| Crystal | Method | Remark | E_seg relative to the most stable bulk Mo site (negative = bound) [eV] |
|---|---|---|---|
| O diffusion along the Σ19 (116)[1-10] symmetric tilt grain boundary in bcc Mo | r2SCAN | this method missed its lab check | -2.73 |